DFT results

Compound  Symmetry  System  Theory  Theoretical energy band gap [eV]
Sn4S3Se  -  sheet, +1.5% biaxial strain in its plane  HSE06@PBE  1.38
TaNbO5  Pm  -  AM05  1.75